Simulation summary

## diffusion of the pair of substitutional Al and a vacancy on Si sites along the coincidence interface of tetragonal WSi2(110) with Ti-terminated TiN(111), 4:9 surface unit cells, twist angle 0.2°, in-plane strain in TiN of 1.2% and 0.4%
RPBE results
remark: the same calculation in r2SCAN missed its lab check; an idealized interface
E$_{seg}$ relative to the same defect in bulk WSi$_{2}$ (negative = bound): -0.36 eV

## diffusion of the pair of substitutional As and a vacancy on Si sites along the (211) twin boundary in C11b WSi2
r²SCAN results
remark: not checked against measurements
E$_{seg}$ relative to the same defect in bulk WSi$_{2}$ (negative = bound): -0.76 eV